Computed values

4H-SiC, Cl_C-H_i associate, 4H polytype, charge 0, Cs symmetry, local vibrational mode: the 3rd highest of 3, a bend or wag of H across its bond to Si by r²SCAN -> share of the mode's kinetic energy (on the defect's H) 0.94, angle of the motion from the c axis (for the defect's H) 90 degrees